When rhombohedral KIO3 is calculated with r2SCAN, the largest coupling of a longitudinal thickness vibration is 52.9 %, the largest longitudinal piezoelectric strain coefficient is 63.3 pC/N, the largest longitudinal piezoelectric stress coefficient is 1.51 C/m², the largest transverse coefficient e31,f of a clamped film is 0.40 C/m², the largest longitudinal piezoelectric voltage coefficient is 419.0 mV m/N and the largest harvesting figure e31,f²/ε is 1.1 GPa.

When Ac2RuZn in P4/mmm is calculated with r2SCAN, the formation energy is -0.10 eV/atom.

When the thallium iodide TlI in Cmcm, No. 63 is calculated with r²SCAN, of the electrons alone, at long wavelengths, the birefringence is 0.116 and the refractive index is 2.527. As measured, it has a refractive index of 2.78 (at 589 nm, 298 K).

We ran r2SCAN on NaMg2In4 in P4/mmm and found that its density is 4.68 g/cm³, its cohesive energy is 2.12 eV/atom and its states at Fermi level is 0.431 per eV per atom.

When Cs4HgP2 in R-3m is calculated with r2SCAN, the volume is 45.3 Å³/atom.

We ran r2SCAN on the yttrium copper silicide YCu2Si2 in I4/mmm, No. 139 and found that its magnetic moment is 0.00 μB/atom.

When Tl2Te2Br in Amm2 is calculated with r²SCAN+rVV10, the least plasma energy over polarisations is 0.07 eV, the share of sunlight that a flat surface absorbs is 43 %, the plasmonic quality −ε1/ε2 at 633 nm is 0.70, the reflectance at 633 nm is 65 % and the contrast of the reflectance between polarisations at 633 nm is 61 points.

We ran r²SCAN+rVV10 on AgSiF5 in I-4 and found that its volume is 12.8 Å³/atom.

We ran r2SCAN on the lithium cobalt niobium selenide LiCoNbSe4 in R3m, No. 160 and found that its formation energy is -0.83 eV/atom.

We ran r2SCAN on Na3InSiS4 in P21, No. 4 and found that its magnetic moment is 0.00 μB/atom.

When the sodium vanadium oxide NaVO3 in Ama2, No. 40 is calculated with r2SCAN, the formation energy is -2.42 eV/atom. Measurements on NaVO3 (C2/c) find a formation enthalpy of -1147.7 kJ/mol (298 K).

When the cesium scandium tin oxide CsScSn2O6 in P-31m, No. 162 is calculated with r²SCAN+rVV10, the volume is 18.7 Å³/atom.